DFT results

At the SevenNet-l3i5 (machine-learned potential) level, TiSiC2 [P3m1] (P3m1 order with 12% unlike pairs) shows an energy per atom referenced to the P3m1-ordered phase with 25% unlike pairs of -11.54 meV per atom.
At the MACE-MPA-0 (machine-learned potential) level, PtSSe [P-3m1] (P-3m1 ordered phase, 12% dissimilar pairs) (remark: doubtful: it includes the strain energy of another functional's geometry) shows an energy per atom referenced to the P3m1-ordered phase with 25% unlike pairs of 6.747 meV per atom.
According to PBE, ordered Sn<sub>0.5</sub>Si<sub>0.5</sub>C [P3m1] (P3m1 ordered phase, 38% dissimilar pairs) (remark: doubtful: it includes the strain energy of another functional's geometry) has an energy per atom referenced to the P3m1-ordered phase with 25% unlike pairs of -6.958 meV per atom.